Calculated properties

Compound  Space group  Method  Result
Ba₃Rh₂Al₃ intermetallic  Pnma, #62  r²SCAN  avg. Bader charge (Ba) 1.01 e; avg. Bader charge (Rh) -2.45 e; avg. Bader charge (Al) 0.62 e
Sr₇Al₁₃ intermetallic  P3̄m1, #164  r²SCAN  plasma frequency 3.29 eV; root-mean-square Fermi velocity 4.82 ×10⁵ m/s; ρ·λ 24.6 ×10⁻¹⁶ Ω m²; smallest intraband plasma frequency 1.81 eV; ω_p,max 3.82 eV; ρλ product along the best axis 19.3 ×10⁻¹⁶ Ω m²
C₅H₄CaN₂O₅  P2₁/c, #14  r2SCAN+rVV10  Bader volume averaged over Ca sites 12.1 Å³; Bader volume averaged over C sites 6.8 Å³; Bader volume averaged over O sites 15.8 Å³; Bader volume averaged over N sites 13.1 Å³; Bader volume averaged over H sites 2.6 Å³
U2PN2  P-3m1  r²SCAN  absolute local spin moment on U including SOC 1.11 μB; total spin moment M_spin with spin–orbit coupling (SOC) 2.68 μB per formula unit